Computed values

ordered BeTe0.6Se0.4 (#119) was studied in Boltzmann equation in r²SCAN, where its proportion of κ_L due to wave-like phonon tunnelling at 300 K (Boltzmann equation, r2SCAN) equals 0.26 %, its lattice thermal conductivity anisotropy ratio κ_max/κ_min at 300 K (BTE, r2SCAN) equals 1.87, its κ_lat along the lowest-conductivity axis (T = 300 K, r²SCAN) equals 22.4 W/m·K, its mean relative spectral width of the phonon modes at 300 K from Boltzmann transport theory at the r²SCAN level equals 0.34 % and its orientation-averaged phonon thermal conductivity at 300 K from r²SCAN Boltzmann transport calculations equals 35.35 W/m·K.

cementite-type Pd3Si was studied in r2SCAN, where its cell volume per atom equals 15 Å³/atom.